| crystal | system | functional | remark | result |
|---|---|---|---|---|
| amorphous Ga2O3 | O atom (bonded to 3 Ga; 3.95 Å from the defect) at interstitial H (charge -1; as H on metal; nearest metals Ga at 1.6 Å, Ga at 2.5 Å, Ga at 2.6 Å, Ga at 2.8 Å and Ga at 3.7 Å) | LAK on r2SCAN geometries | such values missed their lab check; a learned potential made the glass; usually not the lowest form at this charge; includes a lasting rearrangement of the glass | ¹⁷O quadrupolar coupling constant C_Q 5.87 MHz |
| amorphous InGaZnO4 (cooled at 3 K/ps) | O atom (bonded to 2 In and 1 Ga; 3.07 Å from the defect) at interstitial H (charge -1; as H on metal; nearest metals Ga at 1.7 Å, Zn at 1.9 Å, Ga at 2.4 Å, Ga at 2.6 Å and Ga at 3.2 Å) | LAK on r2SCAN geometries | such values missed their lab check; a learned potential made the glass; usually not the lowest form at this charge | ¹⁷O quadrupolar coupling constant C_Q 4.98 MHz |
| amorphous In-Ga-Zn-O (In:Ga:Zn = 2:1:2) | O atom (bonded to 2 In, 1 Ga and 1 Zn; 2.62 Å from the defect) at interstitial H (charge -1; as H on metal; nearest metals Zn at 1.6 Å, Ga at 1.8 Å, In at 3.0 Å, Zn at 3.5 Å and In at 3.5 Å) | LAK on r2SCAN geometries | such values missed their lab check; a learned potential made the glass; usually not the lowest form at this charge; includes a lasting rearrangement of the glass | ¹⁷O quadrupolar coupling constant C_Q 2.19 MHz |
| amorphous In-Ga-Zn-O (In:Ga:Zn = 3:1:1) | O atom (bonded to 2 In, 1 Ga and 1 Zn; 2.78 Å from the defect) at interstitial H (charge -1; as a hydroxyl; nearest metals In at 2.7 Å, In at 2.7 Å, In at 3.0 Å, In at 3.3 Å and In at 3.5 Å) | HSE06 on r2SCAN geometries | such values missed their lab check; a learned potential made the glass; it may ionize in a larger cell; metals trap two of the electrons, and in HSE06 such forms are almost never as stable as charge +1; the sign means little, as η is near 1 | ¹⁷O quadrupolar coupling constant C_Q 2.28 MHz |
| amorphous Ga-Zn oxide (Ga:Zn = 5:1) | O atom (bonded to 4 Ga; 3.26 Å from the defect) at interstitial H (charge +1; as a hydroxyl; nearest metals Ga at 2.5 Å, Ga at 2.5 Å, Zn at 2.5 Å, Zn at 2.5 Å and Ga at 2.6 Å) | r2SCAN | such values missed their lab check; a learned potential made the glass; includes a lasting rearrangement of the glass | ¹⁷O quadrupolar coupling constant C_Q -2.17 MHz; electric-field-gradient (EFG) asymmetry η 0.87 |
| amorphous In-Ga-Zn oxide (In:Ga:Zn = 5:1:6) | O atom (bonded to 2 In and 1 Zn; 2.64 Å from the defect) at an O vacancy (charge 0; the missing O was bonded to 2 In and 2 Zn; nearest metals In at 1.6 Å, Zn at 1.8 Å, Zn at 2.1 Å, In at 2.3 Å and Ga at 3.7 Å) | HSE06 on r2SCAN geometries | such values missed their lab check; a learned potential made the glass | ¹⁷O quadrupolar coupling constant C_Q 5.65 MHz |
| amorphous In-Ga-Zn-O (In:Ga:Zn = 2:1:1) | O atom (bonded to 2 In and 2 Zn at 1.94 to 2.25 Å), non-defective cell, melt-quench realization 2 | r2SCAN | such values missed their lab check; a learned potential made the glass | ¹⁷O quadrupolar coupling constant C_Q -1.04 MHz; electric-field-gradient (EFG) asymmetry η 0.57 |
| amorphous In-Ga-Zn oxide (In:Ga:Zn = 1:3:2) | O atom (bonded to 1 In and 2 Ga; 3.97 Å from the defect) at interstitial H (charge +1; as a hydroxyl; nearest metals Ga at 2.4 Å, Zn at 2.6 Å, In at 2.6 Å, Ga at 2.7 Å and Zn at 2.9 Å) | r2SCAN | such values missed their lab check; a learned potential made the glass | ¹⁷O quadrupolar coupling constant C_Q 4.61 MHz; electric-field-gradient (EFG) asymmetry η 0.26 |
| amorphous In-Ga-Zn-O (In:Ga:Zn = 2:3:1) | O atom (bonded to 2 In, 1 Ga and 1 Zn; to 1 In, 1 Ga and 1 Zn without the defect; 3.67 Å from the defect) at an O vacancy (charge +2; the missing O was bonded to 1 In, 2 Ga and 1 Zn; nearest metals Ga at 1.9 Å, Ga at 2.2 Å, Zn at 2.3 Å, In at 2.7 Å and Ga at 3.0 Å) | r2SCAN | such values missed their lab check; a learned potential made the glass | ¹⁷O quadrupolar coupling constant C_Q 4.12 MHz; electric-field-gradient (EFG) asymmetry η 0.10 |
| amorphous ternary oxide containing gallium and zinc in a mole ratio of 1 to 5 | O atom (bonded to 1 Ga and 2 Zn at 1.85 to 1.98 Å), non-defective cell, melt-quench realization 1 | r2SCAN with semicore states | such values missed their lab check; a learned potential made the glass | ¹⁷O quadrupolar coupling constant C_Q 4.68 MHz |
| amorphous In-Ga-Zn-O (In:Ga:Zn = 4:2:3) | O atom (bonded to 3 In; 3.50 Å from the defect) at an O vacancy holding one H (charge +1; as H on metal; the missing O was bonded to 1 In, 1 Ga and 2 Zn; nearest metals Zn at 1.8 Å, Zn at 2.1 Å, In at 2.5 Å, Ga at 2.9 Å and Zn at 3.4 Å) | HSE06 on r2SCAN geometries | such values missed their lab check; a learned potential made the glass | ¹⁷O quadrupolar coupling constant C_Q 6.05 MHz |
| amorphous ternary oxide containing indium and gallium in a mole ratio of 1 to 1 | O atom (bonded to 3 In; 3.67 Å from the defect) at interstitial H (charge -1; as a hydroxyl; nearest metals Ga at 2.4 Å, Ga at 2.5 Å, In at 2.7 Å, In at 2.7 Å and Ga at 2.7 Å) | LAK on r2SCAN geometries | such values missed their lab check; a learned potential made the glass; metals trap two of the electrons, and in HSE06 such forms are almost never as stable as charge +1; includes a lasting rearrangement of the glass | ¹⁷O quadrupolar coupling constant C_Q 4.72 MHz |
| amorphous ternary oxide containing indium and gallium in a mole ratio of 3 to 1 | O atom (bonded to 4 In; 3.27 Å from the defect) at interstitial H (charge +1; as a hydroxyl; nearest metals Ga at 2.3 Å, In at 2.6 Å, In at 2.8 Å, In at 3.0 Å and In at 3.0 Å) | HSE06 on r2SCAN geometries | such values missed their lab check; a learned potential made the glass | ¹⁷O quadrupolar coupling constant C_Q 0.62 MHz |
| amorphous In-Zn oxide (In:Zn = 1:2) | O atom (bonded to 4 Zn; 3.41 Å from the defect) at interstitial H (charge +1; as a hydroxyl; nearest metals Zn at 2.4 Å, Zn at 2.6 Å, Zn at 2.6 Å, In at 2.7 Å and In at 2.8 Å) | HSE06 on r2SCAN geometries | such values missed their lab check; a learned potential made the glass | ¹⁷O quadrupolar coupling constant C_Q 3.00 MHz |
| amorphous In-Ga-Zn-O (In:Ga:Zn = 4:1:1) | O atom (bonded to 3 In and 1 Zn at 1.99 to 2.40 Å), non-defective cell, melt-quench realization 3 | HSE06 on r2SCAN geometries | such values missed their lab check; a learned potential made the glass | ¹⁷O quadrupolar coupling constant C_Q -2.73 MHz |
| amorphous ternary oxide containing indium and gallium in a mole ratio of 1 to 2 | O atom (neighbours Ga at 1.81 Å (which has 4 O), In at 2.10 Å (6 O), In at 2.11 Å (6 O); 3.83 Å from the defect) at an O vacancy (charge +2; the missing O was bonded to 1 In and 2 Ga; nearest metals Ga at 1.8 Å, Ga at 2.2 Å, In at 2.7 Å, Ga at 3.5 Å and Ga at 3.5 Å) | LAK on r2SCAN geometries | such values missed their lab check; a learned potential made the glass; includes a lasting rearrangement of the glass | ¹⁷O quadrupolar coupling constant C_Q 5.60 MHz; electric-field-gradient (EFG) asymmetry η 0.57 |
| amorphous In-Ga-Zn-O (In:Ga:Zn = 1:1:2) | O atom (bonded to 1 In, 1 Ga and 1 Zn; to 2 In and 1 Ga without the defect; 2.94 Å from the defect) at an O vacancy holding one H (charge -1; as H on metal; the missing O was bonded to 3 In and 1 Zn; nearest metals Zn at 1.9 Å, In at 2.2 Å, In at 2.6 Å, In at 3.1 Å and Zn at 3.7 Å) | LAK on r2SCAN geometries | such values missed their lab check; a learned potential made the glass; metals trap two of the electrons, and in HSE06 such forms are almost never as stable as charge +1; includes a lasting rearrangement of the glass | ¹⁷O quadrupolar coupling constant C_Q 4.33 MHz |
| amorphous In-Zn oxide (In:Zn = 1:1) | O atom (bonded to 2 In and 2 Zn; 2.84 Å from the defect) at interstitial H (charge -1; as H on metal; nearest metals In at 1.8 Å, Zn at 2.3 Å, Zn at 2.6 Å, Zn at 2.7 Å and In at 3.2 Å) | LAK on r2SCAN geometries | such values missed their lab check; a learned potential made the glass; usually not the lowest form at this charge | ¹⁷O quadrupolar coupling constant C_Q -2.38 MHz |
| amorphous In-Ga-Zn-O (In:Ga:Zn = 1:3:6) | O atom (bonded to 1 In, 1 Ga and 1 Zn at 1.80 to 2.06 Å), non-defective cell, melt-quench realization 3 | HSE06 on r2SCAN geometries | such values missed their lab check; a learned potential made the glass | ¹⁷O quadrupolar coupling constant C_Q 4.65 MHz |
| amorphous In-Ga-Zn-O (In:Ga:Zn = 1:2:1) | O atom (bonded to 3 Ga at 1.82 to 2.09 Å), non-defective cell, melt-quench realization 4 | r2SCAN | such values missed their lab check; a learned potential made the glass | ¹⁷O quadrupolar coupling constant C_Q 5.79 MHz; electric-field-gradient (EFG) asymmetry η 0.38 |